Q: What does r²SCAN+rVV10 give for tetraisopropoxohafnium adsorbed on a full inhibitor layer of (dimethylamino)trimethylsilane (bound by SiMe3(NMe2) → SiC5H14N* + ½ H2; 2.0 per nm²), less one molecule per cell, on clean (110) facet of W (1.48 nm² cell)?
A: The shortest adsorbate–surface H–W distance (H of the adsorbate, W of the surface) is 2.98 angstrom, the h(Hf) of the precursor above the uppermost heavy atom of the unperturbed layer is 1.7 angstrom and the net QTAIM (Bader) charge of the adsorbed species is -0.14 e.